DFT results

| Formula | Case | Functional | Remark | Result |
|---|---|---|---|---|
| diamond-cubic Si (Fd-3m) with 3.12% of its atoms replaced by Tl (1.5×10²¹ cm⁻³) | neutral dopants arranged periodically, fixed undoped r2SCAN cell, without spin-orbit interaction | LAK on r2SCAN geometries | not checked against measurements | rigid-band Fermi energy measured downward from the valence band edge of the dopant-free host at matched hole density 0.392 eV; Fermi-level density of states N(E_F) for the same number of holes in rigid host bands 6.4e+21 per eV per cm³ |
| Si₃Ge (P-4m2) doped with aluminum to 1.9×10²⁰ cm⁻³ (1.56% of the germanium sites) | ordered alloy, periodically repeated neutral dopants, lattice constants fixed at the undoped r2SCAN values, no SOC | TASK on r2SCAN geometries | not checked against measurements | Fermi energy below the valence band edge for jellium doping of the pure host to the same hole density 0.138 eV |
| Si3Ge (P-4m2) with In on 2.08% of the Si sites (7.5×10²⁰ cm⁻³) | ordered alloy, periodic array of neutral dopants, site beside 2 Si and 2 Ge, at the undoped r2SCAN lattice, site symmetry mm2, no spin-orbit coupling | DFT (r2SCAN) | not checked against measurements; another form is close in energy, and other methods may prefer it | valence band maximum relative to the Fermi level 0.241 eV; conduction band edge energy measured from the Fermi level 0.687 eV |
| 2H-MoS₂ (P63/mmc) with a substitutional P_S density of 3.7×10²⁰ cm⁻³ (1% of the S sublattice) | neutral dopants periodically arranged in the layered bulk, cell fixed to the undoped r2SCAN+rVV10 one, spin-orbit interaction omitted | LAK on r2SCAN+rVV10 geometries | not checked against measurements | valence band maximum relative to the Fermi level 0.220 eV; conduction band edge energy measured from the Fermi level 1.262 eV |
| 4H-SiC (space group P6₃mc) in which Al replaces 2.78% of the Si atoms (1.3×10²¹ cm⁻³) | periodically repeated neutral dopants, h site coordinated by 4 C, r2SCAN lattice constants of the pristine host, site symmetry 3m, no SOC | DFT (r2SCAN) | not checked against measurements; another form is close in energy, and other methods may prefer it | Fermi energy below the valence band edge for jellium doping of the pure host to the same hole density 0.196 eV |
| Be-doped GaN (P63mc, 1.39% of Ga sites substituted, 6.1×10²⁰ cm⁻³) | neutral dopants arranged periodically, fixed undoped r2SCAN cell, without spin-orbit interaction | LAK on r2SCAN geometries | not checked against measurements | valence band maximum relative to the Fermi level 0.092 eV; conduction band edge energy measured from the Fermi level 2.778 eV |
| InAs (F-43m) with C on 6.25% of the As sites (1.1×10²¹ cm⁻³) | periodic array of neutral dopants, at the undoped r2SCAN+rVV10 lattice, no spin-orbit coupling | HSE06 on r2SCAN geometries | not checked against measurements | rigid-band Fermi energy measured downward from the valence band edge of the dopant-free host at matched hole density 0.295 eV; Fermi-level density of states N(E_F) for the same number of holes in rigid host bands 6e+21 per eV per cm³ |
| SiGe (F-43m) with Ga on 6.25% of the Si sites (1.5×10²¹ cm⁻³) | ordered alloy, periodic array of neutral dopants, at the undoped r2SCAN lattice, no spin-orbit coupling | DFT (r2SCAN) | not checked against measurements | valence band maximum relative to the Fermi level 0.425 eV; conduction band edge energy measured from the Fermi level 1.118 eV |
| InP (F-43m) with Be on 6.25% of the In sites (1.2×10²¹ cm⁻³) | periodic array of neutral dopants, at the undoped r2SCAN+rVV10 lattice, no spin-orbit coupling | HSE06 on r2SCAN geometries | not checked against measurements | rigid-band Fermi energy measured downward from the valence band edge of the dopant-free host at matched hole density 0.284 eV; Fermi-level density of states N(E_F) for the same number of holes in rigid host bands 6.8e+21 per eV per cm³ |
| InAs (space group F-43m) doped with 2.8×10²⁰ cm⁻³ Mg occupying 1.56% of the In sublattice | periodically repeated neutral impurity, at the pure host's r2SCAN+rVV10 lattice constants, SOC not included | LAK on r2SCAN geometries | not checked against measurements | rigid-band Fermi energy measured downward from the valence band edge of the dopant-free host at matched hole density 0.111 eV; Fermi-level density of states N(E_F) for the same number of holes in rigid host bands 3.8e+21 per eV per cm³ |
| 2H-MoS2 (P63/mmc) with Nb on 2% of the Mo sites (3.7×10²⁰ cm⁻³) | bulk layered crystal, periodic array of neutral dopants, at the undoped r2SCAN+rVV10 lattice, no spin-orbit coupling | LAK on r2SCAN+rVV10 geometries | not checked against measurements | valence band maximum relative to the Fermi level 0.225 eV; conduction band edge energy measured from the Fermi level 1.279 eV |
| 4H-SiC (P63mc) with B on 2.08% of the Si sites (1.0×10²¹ cm⁻³) | periodic array of neutral dopants, site beside 4 C (hexagonal), at the undoped r2SCAN lattice, site symmetry 3m, no spin-orbit coupling | DFT (r2SCAN) | not checked against measurements; another form is close in energy, and other methods may prefer it | valence band maximum relative to the Fermi level 0.157 eV; conduction band edge energy measured from the Fermi level 2.736 eV |
| SiGe (space group F-43m) doped with 7.3×10²⁰ cm⁻³ In occupying 3.12% of the Ge sublattice | ordered alloy, periodically repeated neutral dopants, lattice constants fixed at the undoped r2SCAN values, no SOC | LAK on r2SCAN geometries | not checked against measurements | valence band maximum relative to the Fermi level 0.265 eV; conduction band edge energy measured from the Fermi level 1.261 eV |
| 2H-WS₂ (P63/mmc) with a substitutional N_S density of 5.7×10²⁰ cm⁻³ (1.56% of the S sublattice) | neutral dopants periodically arranged in the layered bulk, cell fixed to the undoped r2SCAN+rVV10 one, spin-orbit interaction omitted | r2SCAN on r2SCAN+rVV10 geometries | not checked against measurements | valence band maximum relative to the Fermi level 0.261 eV; conduction band edge energy measured from the Fermi level 1.322 eV |
| InAs (space group F-43m) doped with 2.8×10²⁰ cm⁻³ Ge occupying 1.56% of the As sublattice | periodically repeated neutral impurity, at the pure host's r2SCAN+rVV10 lattice constants, SOC not included | LAK on r2SCAN geometries | not checked against measurements | rigid-band Fermi energy measured downward from the valence band edge of the dopant-free host at matched hole density 0.111 eV; Fermi-level density of states N(E_F) for the same number of holes in rigid host bands 3.8e+21 per eV per cm³ |
| Si₃Ge (P-4m2) doped with indium to 1.9×10²⁰ cm⁻³ (1.56% of the germanium sites) | ordered alloy, periodically repeated neutral dopants, lattice constants fixed at the undoped r2SCAN values, no SOC | LAK on r2SCAN geometries | not checked against measurements | rigid-band Fermi energy measured downward from the valence band edge of the dopant-free host at matched hole density 0.120 eV; Fermi-level density of states N(E_F) for the same number of holes in rigid host bands 2.6e+21 per eV per cm³ |
| Si (Fd-3m) doped with 0.781 at.% substitutional Ga (3.9×10²⁰ cm⁻³) | neutral dopants arranged periodically, fixed undoped r2SCAN cell, without spin-orbit interaction | TASK on r2SCAN geometries | not checked against measurements | valence band maximum relative to the Fermi level 0.183 eV; conduction band edge energy measured from the Fermi level 1.149 eV |
| InAs (space group F-43m) doped with 5.6×10²⁰ cm⁻³ Zn occupying 3.12% of the In sublattice | periodically repeated neutral impurity, at the pure host's r2SCAN+rVV10 lattice constants, SOC not included | HSE06 on r2SCAN geometries | not checked against measurements | Fermi energy below the valence band edge for jellium doping of the pure host to the same hole density 0.193 eV |
| InP (space group F-43m) doped with 3.1×10²⁰ cm⁻³ Cd occupying 1.56% of the In sublattice | periodically repeated neutral impurity, at the pure host's r2SCAN+rVV10 lattice constants, SOC not included | LAK on r2SCAN geometries | not checked against measurements | rigid-band Fermi energy measured downward from the valence band edge of the dopant-free host at matched hole density 0.106 eV; Fermi-level density of states N(E_F) for the same number of holes in rigid host bands 4.4e+21 per eV per cm³ |
| Ge (Fd-3m) doped with 0.781 at.% substitutional B (3.4×10²⁰ cm⁻³) | periodically doped with neutral impurities, r2SCAN cell parameters from before doping, excluding SOC, CB edge read at the L point | TASK on r2SCAN geometries | not checked against measurements | rigid-band Fermi energy measured downward from the valence band edge of the dopant-free host at matched hole density 0.235 eV; Fermi-level density of states N(E_F) for the same number of holes in rigid host bands 2.3e+21 per eV per cm³ |
| 2H-WS2 (P63/mmc) with Nb on 4.17% of the W sites (7.7×10²⁰ cm⁻³) | bulk layered crystal, periodic array of neutral dopants, at the undoped r2SCAN+rVV10 lattice, no spin-orbit coupling | LAK on r2SCAN+rVV10 geometries | not checked against measurements | valence band maximum relative to the Fermi level 0.413 eV; conduction band edge energy measured from the Fermi level 1.554 eV |
| Ge-doped GaAs (F-43m, 6.25% of As sites substituted, 1.4×10²¹ cm⁻³) | neutral dopants arranged periodically, fixed undoped r2SCAN cell, without spin-orbit interaction | LAK on r2SCAN geometries | not checked against measurements | Fermi energy below the valence band edge for jellium doping of the pure host to the same hole density 0.340 eV |
| Si₃Ge (P-4m2) doped with aluminum to 7.5×10²⁰ cm⁻³ (2.08% of the silicon sites) | ordered alloy, periodic array of neutral dopants, site beside 2 Si and 2 Ge, at the undoped r2SCAN lattice, site symmetry mm2, no spin-orbit coupling | DFT (r2SCAN) | not checked against measurements; another form is close in energy, and other methods may prefer it | valence band maximum relative to the Fermi level 0.265 eV; conduction band edge energy measured from the Fermi level 0.772 eV |
| GaAs (space group F-43m) doped with 8.1×10²⁰ cm⁻³ Zn occupying 3.7% of the Ga sublattice | neutral dopants arranged periodically, fixed undoped r2SCAN cell, without spin-orbit interaction | TASK on r2SCAN geometries | not checked against measurements | rigid-band Fermi energy measured downward from the valence band edge of the dopant-free host at matched hole density 0.263 eV; Fermi-level density of states N(E_F) for the same number of holes in rigid host bands 4.9e+21 per eV per cm³ |
| SiGe (F-43m) with Tl on 6.25% of the Si sites (1.5×10²¹ cm⁻³) | ordered alloy, periodic array of neutral dopants, at the undoped r2SCAN lattice, no spin-orbit coupling | HSE06 on r2SCAN geometries | not checked against measurements | valence band maximum relative to the Fermi level 0.391 eV; conduction band edge energy measured from the Fermi level 1.230 eV |
| 2H-MoS₂ (P63/mmc) with 6.25% of the S atoms replaced by P (2.3×10²¹ cm⁻³) | neutral dopants periodically arranged in the layered bulk, cell fixed to the undoped r2SCAN+rVV10 one, spin-orbit interaction omitted | LAK on r2SCAN+rVV10 geometries | not checked against measurements | rigid-band Fermi energy measured downward from the valence band edge of the dopant-free host at matched hole density 0.719 eV; Fermi-level density of states N(E_F) for the same number of holes in rigid host bands 8e+21 per eV per cm³ |
| 2H-MoS₂ (P63/mmc) with a substitutional Nb_Mo density of 7.7×10²⁰ cm⁻³ (4.17% of the Mo sublattice) | neutral dopants periodically arranged in the layered bulk, cell fixed to the undoped r2SCAN+rVV10 one, spin-orbit interaction omitted | r2SCAN on r2SCAN+rVV10 geometries | not checked against measurements | Fermi energy below the valence band edge for jellium doping of the pure host to the same hole density 0.380 eV |
| Si₃Ge (P-4m2) doped with aluminum to 2.5×10²⁰ cm⁻³ (2.08% of the germanium sites) | ordered alloy, periodically repeated neutral dopants, lattice constants fixed at the undoped r2SCAN values, no SOC | TASK on r2SCAN geometries | not checked against measurements | rigid-band Fermi energy measured downward from the valence band edge of the dopant-free host at matched hole density 0.164 eV; Fermi-level density of states N(E_F) for the same number of holes in rigid host bands 2.6e+21 per eV per cm³ |
| 3C-SiC (F-43m) at a substitutional Ga doping level of 4.5×10²⁰/cm³ (0.926% of Si sites) | neutral dopants arranged periodically, fixed undoped r2SCAN cell, without spin-orbit interaction | LAK on r2SCAN geometries | not checked against measurements | valence band maximum relative to the Fermi level 0.053 eV; conduction band edge energy measured from the Fermi level 2.140 eV |
| 2H-WSe₂ (P63/mmc) with a substitutional As_Se density of 5.0×10²⁰ cm⁻³ (1.56% of the Se sublattice) | neutral dopants periodically arranged in the layered bulk, cell fixed to the undoped r2SCAN+rVV10 one, spin-orbit interaction omitted | LAK on r2SCAN+rVV10 geometries | not checked against measurements | rigid-band Fermi energy measured downward from the valence band edge of the dopant-free host at matched hole density 0.264 eV; Fermi-level density of states N(E_F) for the same number of holes in rigid host bands 4.2e+21 per eV per cm³ |
| Ge (Fd-3m) doped with 1.56 at.% substitutional Ga (6.8×10²⁰ cm⁻³) | periodically doped with neutral impurities, r2SCAN cell parameters from before doping, excluding SOC, CB edge read at the L point | TASK on r2SCAN geometries | not checked against measurements | rigid-band Fermi energy measured downward from the valence band edge of the dopant-free host at matched hole density 0.361 eV; Fermi-level density of states N(E_F) for the same number of holes in rigid host bands 3.1e+21 per eV per cm³ |
| Si₃Ge (P-4m2) doped with indium to 3.8×10²⁰ cm⁻³ (1.04% of the silicon sites) | ordered alloy, periodic array of neutral dopants, site beside 2 Si and 2 Ge, at the undoped r2SCAN lattice, site symmetry mm2, no spin-orbit coupling | LAK on r2SCAN geometries | not checked against measurements; another form is close in energy, and other methods may prefer it | valence band maximum relative to the Fermi level 0.153 eV; conduction band edge energy measured from the Fermi level 0.957 eV |